Calculated properties

| formula | space group | case | experimental value | method | computed bandgap [eV] |
|---|---|---|---|---|---|
| LaTaO4 | No. 88 | (001) face, 5.7 Å thick layer | - | N12-SX | 6.1 |
| BaPd2SnSb | No. 11 | - | - | HISS | 0.0 |
| Ca3PdAl3Ge2 | No. 189 | (10-10) face, 12.0 Å thick layer | - | hybrid DFT (HSE06) | 0.0 |
| NiB | No. 62 | - | NiB (Cmcm): band gap 0 eV (metallic, no gap) | optPBE-vdW | 0.0 |
| SrS3 | No. 41 | - | - | DSH | 2.7 |
| Li2NbO3 | No. 12 | - | - | hybrid DFT (HSE06) | 1.7 |
| KVN2 | No. 141 | - | - | DD-PBE0 | 0.8 |
| Mg2Ir2Li3Zn | No. 21 | - | - | DFT (r2SCAN) | 0.0 |